DFT results

* Rb2CdTiO4 (I-4), on the lattice of K2CdTiO4: r²SCAN shear modulus (Hill average) 9.29 GPa, Young's modulus (Hill average) 26.54 GPa, elastic constant C11 131.6 GPa, elastic constant C12 65.23 GPa, elastic constant C13 64.42 GPa
* tetragonal Ti2Rh4Ni2B (No. 139), [110] axis strained uniaxially by -1%: r²SCAN mean transverse strain 0.360 %
* orthorhombic DyRuNi (No. 74), under biaxial strain of -3.6% in the (100) plane, other dimensions fixed: PBEsol mean distance to the nearest neighbour 2.618 Å, shortest distance from Ni to its first shell of neighbours 2.451 Å, longest distance from Ni to its first shell of neighbours 2.508 Å
* tetragonal RuNi2AlC (No. 123): PBEsol+SOC density of states within about 0.2 eV of the Fermi level 0.498 states/eV per atom
* orthorhombic Co4Ni (No. 71), -0.8% (100) biaxial strain: PET-OMat-S (machine-learned potential) volume 10.7 Å³/atom
* Na4K2I5Cl (C2/m), +2.4% shear strain between [010] and [001]: PBEsol calculated smallest direct gap 3.420 eV
* triclinic C22H15Cl2O6P (No. 1): DD-RSH-CAM calculated smallest direct gap 6.229 eV
* L21 Cu2MnSn, up-up-down-down magnetic structure: LDA net moment 0.00 μB/atom; vs measured: Cu2MnSn (Fm-3m): saturation moment per atom 1.02 μB (printed as average moment per Mn atom)
* tetragonal MnPd2Pt9 (No. 123): HSE06 (remark: doubtful) net moment 0.81 μB/atom
* orthorhombic K2TlPO4 (No. 44): DD-RSH-CAM calculated band gap 6.74 eV
* orthorhombic SnSi4C (No. 44), -2.4% (001) biaxial strain: PBEsol volume 17.8 Å³/atom
* CoPd3Ge2Si2 (P4mm): PET-OMat-S (machine-learned potential) shear modulus (Hill average) 44.77 GPa, Young's modulus (Hill average) 121.5 GPa, elastic constant C11 159.9 GPa, elastic constant C12 139.9 GPa, elastic constant C13 119.0 GPa, elastic constant C33 202.0 GPa